{"compound": "3C-SiC (F-43m) with Cd on 3.12% of the C sites (1.5×10²¹ cm⁻³)", "system": "periodic array of neutral dopants, at the undoped r2SCAN lattice, no spin-orbit coupling", "method": "LAK on r2SCAN geometries", "remark": "not checked against measurements; its carriers are neither clearly free nor bound", "calculated mean energy of the majority-spin Cd p level in the gap relative to the VBM [eV]": 1.89, "calculated minimum energy of the majority-spin Cd p impurity band in the band gap, measured from the valence-band edge [eV]": 1.52, "calculated upper edge of the majority-spin Cd p in-gap level relative to the VBM [eV]": 2.19, "degree of filling of the majority-spin cadmium p level in the forbidden gap [%]": 100, "fraction on the cadmium atom of the majority-spin Cd p level in the gap [%]": 29}